Simulation summary

gas-phase dissociation Rh(Me-amd)(C2H4)2⁻ → Rh(C2H4)2⁻ + Me-amd, Me-amd: N,N'-dimethylacetamidinato | ωB97M-V//ωB97X-D3(BJ) (remark: not checked against measurements) | fragmentation energy at 0 K: 2.42 eV
gas-phase dissociation Ta(NtBu)H2⁺ → Ta(NtBu)H⁺ + H | ωB97M-V//ωB97X-D3(BJ) (remark: not checked against measurements) | fragmentation energy at 0 K: 2.94 eV